We ran GGA-PBEsol on the (100) surface of GdCu2Si2 [I4/mmm] (7.9 Å film) and found that its WF is 4.17 eV.
We ran r²SCAN on Lu on the Sr site (site 1 of 2) in Sr<sub>3</sub>RaS<sub>4</sub> [Cmmm] (1 in 12) and found that its length of lattice vector a is 8.717 Å, its unit-cell parameter b is 12.29 Å, its unit cell dimension c is 4.319 Å, its average distance from the impurity site to the 6 nearest atoms is 2.776 Å and its ΔV/V (per-atom volumes) is -2.863 %.
We ran r²SCAN on B substituting for C (next to 4 Hf and 2 Zr) in HfZr2C3 [I4/mmm] (1 in 15) and found that its length of lattice vector a is 3.323 Å, its unit cell dimension c is 14.09 Å, its average distance from the impurity site to the 6 nearest atoms is 2.387 Å and its ΔV/V (per-atom volumes) is 0.672 %.
When Sn<sub>4</sub>Hf<sub>4</sub>Ge<sub>8</sub>SO<sub>31</sub> [Cm] is calculated with HSE12+SOC, the calculated largest eigenvalue gap in the neighborhood of the Fermi level is 3.018 eV and the calculated occupied-unoccupied gap is 3.018 eV.
We ran N12 on Si substituting for Ga (site 1 of 3) in FeGa [R-3m] (1 in 13) and found that its density of states within about 0.4 eV of the Fermi energy is 0.810 states/eV per atom, its spin polarization around the Fermi energy is -33.64 %, its total magnetization of the cell is 23.48 Bohr magnetons and its maximum local spin moment is 2.054 Bohr magnetons.
We ran PET-OMAD-S (machine-learned potential) on the (0001) Pt<sub>3</sub>Mg<sub>4</sub> surface [R-3m] (14.1 Å film) and found that its surface energy σ is 0.93 J m⁻².
When a neutral Sc vacancy (next to 3 Co, 4 Pd, 6 Sc and 1 Zn) in Sc4CoPd2Zn [R-3m] (32-atom cell) is calculated with r²SCAN, the average outward movement of the atoms coordinating the defect site is -0.257 Å and the maximum host-atom displacement is 2.896 Å.
We ran GGA-PBEsol on YScO3 [Pnma] and found that its formation energy is -3.64 eV per atom.
We ran GGA-PBEsol on CrRbSe<sub>2</sub> [P-3m1] and found that its m<sub>h</sub>* (harmonic average over directions) is 2.199 m0 and its maximum local spin moment is 2.880 Bohr magnetons.
When the (101) Sn<sub>4</sub>AuIr surface [P4/mmm] (15.0 Å film) is calculated with OFR2, the density of states within about 0.2 eV of the Fermi energy is 0.413 states/eV per atom.
We ran GGA-PBEsol on S on the O site in AuFe<sub>3</sub>O [Cmcm] (1 in 6) and found that its density of states within about 0.4 eV of the Fermi energy is 0.766 states/eV per atom, its spin polarization around the Fermi energy is -47.52 %, its total magnetization of the cell is 49.98 Bohr magnetons and its maximum local spin moment is 2.841 Bohr magnetons.
When Ga on the Cu site in ZnCu<sub>2</sub>Au [Pmmm] (1 in 16) is calculated with GGA-PBEsol, the substitutional energy is -0.06 eV.
When the (001) In<sub>2</sub>CuLa surface [Cmcm] (10.9 Å film) is calculated with GGA-PBEsol, the surface energy σ is 1.12 J m⁻².
We ran r²SCAN on a neutral Te-on-Cd antisite (site 1 of 2) in ZnHgCd<sub>4</sub>Te<sub>6</sub> [R3] (24-atom cell, from the pure elements) and found that its E<sub>form</sub> is 2.43 eV.
We ran SOGGA11 on Zn<sub>2</sub>SnTiHf<sub>2</sub>N<sub>2</sub> [Amm2] (remark: doubtful: the cell and its end members may not have kept one structure) and found that its ΔE<sub>mix</sub> vs. Cmcm HfTiZnN and Cmcm HfSnZnN is 233.2 meV/atom.
When Si on the As site in SnLa<sub>4</sub>AsS<sub>2</sub> [P2/m] (1 in 4) is calculated with r²SCAN, the substitutional energy is 2.26 eV.